Sr2InSn (P21/m), Ca substituting for Sr (next to 4 In and 3 Sn), 1 in 16 / r²SCAN / density of states N(E) averaged over approximately EF ± 0.4 eV 0.483 states/eV per atom
Ta2VRu5 (Pbam) / BEEF-vdW / density of states N(E) averaged over approximately EF ± 0.4 eV 0.571 states/eV per atom
Y3GaSi3 (Imm2) / GGA-PBEsol / density of states N(E) averaged over approximately EF ± 0.4 eV 0.452 states/eV per atom
NpIr2Si2 (P4/nmm) / optB88-vdW (remark: not the ground state) / density of states N(E) averaged over approximately EF ± 0.4 eV 1.446 states/eV per atom / spin polarisation near the Fermi level 63.79 % / maximum spin magnetic moment on a single atom 3.496 μ_B
Y3Co3In (Cmcm) / r2SCAN+rVV10 / density of states N(E) averaged over approximately EF ± 0.4 eV 0.835 states/eV per atom / spin polarisation near the Fermi level -25.63 % / maximum spin magnetic moment on a single atom 1.277 μ_B
La7Bi2SbN2 (I4/mmm), neutral La vacancy (site 1 of 3), 24-atom cell / r²SCAN / density of states N(E) averaged over approximately EF ± 0.4 eV 0.727 states/eV per atom
MnAu5Cu (P4/mmm), neutral C interstitial, 28 atoms/cell / HSE / density of states N(E) averaged over approximately EF ± 0.4 eV 0.256 states/eV per atom / spin polarisation near the Fermi level 6.20 % / net magnetic moment of the simulation cell (spin only) 17.71 μ_B / maximum spin magnetic moment on a single atom 4.577 μ_B
Ta3B4 (Immm), Re substituting for Ta (7-fold site), sublattice concentration 1/15 / rev-vdW-DF2 / density of states N(E) averaged over approximately EF ± 0.4 eV 0.301 states/eV per atom